ScBiO4 in Cmmm was studied in DFT (r2SCAN) (remark: without LO-TO splitting), where its highest zone-center phonon equals 690 cm-1.
BaCdOSe in P63mc was studied in DFT-PBEsol, where its lowest optical phonon at the zone centre (negative if imaginary) equals 41.51 cm⁻¹, its mean electronic relative permittivity equals 5.664, its long-wavelength refractive index (mean over directions) equals 2.380 and its birefringence (extraordinary less ordinary index) equals -0.275.
1T-PdSe2 in P-3m1 (-1% [0001] uniaxial strain) was studied in rev-vdW-DF2, where its lowest optical phonon at the zone centre (negative if imaginary) equals 117.0 cm⁻¹.
When PtSe2 (1T, P-3m1) is measured, the band gap is 0.62 eV (film, bilayer, scanning tunneling spectroscopy). Within MS1, 1T-PtSe2 in P-3m1 (+1.5% axial strain along [11-20] at fixed cross-section) is found to have a theoretical band gap of 0.00 eV.